Calculated properties

PBEsol on r2SCAN geometries predicts that Nb migration by the vacancy mechanism in HfN (space group Fm-3m) (on Hf's site, paired with a vacancy of Hf, rich limits set by the pure elements or spontaneous vacancies, ignoring other compounds) (remark: the same calculation in r2SCAN missed its lab check; diffusion in real samples may be far faster) has an activation energy of diffusion with equilibrium vacancies (Hf-rich) of 6.61 eV and an activation energy of diffusion with equilibrium vacancies (N-rich) of 4.71 eV.
collision-limit rate theory on r2SCAN-D4//ωB97X-D3(BJ) gives the gas-phase ligand-exchange reaction Zr(N(CH3)2)4 + Al(CH3)3 → Zr(N(CH3)2)3(CH3) + Al(N(CH3)2)(CH3)2 (remark: not checked against measurements; no saddle was found, and the real rate may be far lower; the pair may be trapped as a complex) a log10 of an upper bound on the rate constant in cm³ molecule⁻¹ s⁻¹ (100 °C, high-pressure limit) of -10.6, a log10 of an upper bound on the rate constant in cm³ molecule⁻¹ s⁻¹ (200 °C, high-pressure limit) of -10.3, a log10 of an upper bound on the rate constant in cm³ molecule⁻¹ s⁻¹ (300 °C, high-pressure limit) of -10.1 and a log10 of an upper bound on the rate constant in cm³ molecule⁻¹ s⁻¹ (400 °C, high-pressure limit) of -10.0.